Calculated properties

compound, space group, system, experiment, theory, theoretical Eg^dir [eV]
monoclinic Fe1 K1 S2, No. 5, on the lattice of KFeSe2, -, GGA-PBEsol, 0.676
spinel MgGa2O4, Fd-3m, +1% biaxial strain in the (001) plane, -, HSE06@PBE, 4.605
monoclinic Al3 In1 N4, No. 6, +4.5% biaxial strain in the (001) plane, -, GGA-PBEsol, 1.736
orthorhombic Hf3 O8 Zr1, No. 65, +5.4% shear strain between [001] and [100], -, LDA, 3.410
rhombohedral Br3 Cs2 F3 In2, No. 160, -, -, WC, 2.837
tetragonal ZrO₂, -, -2.4% biaxial strain in the (001) plane, "ZrO2 (tetragonal, P42/nmc): smallest direct gap = 5.87 eV (film, nanostructure, 5 nm layers in Al2O3 nanolaminate, Al2O3 absorption subtracted, optical transmission and reflection)", GW (G0W0@PBE), 5.859
monoclinic In1 N2 Sc1, No. 12, -, -, GGA-PBE, 1.467
orthorhombic Ge1 O6 Pb1 Si1 Sr1, No. 47, +3% biaxial strain in the (001) plane, -, LAK, 1.342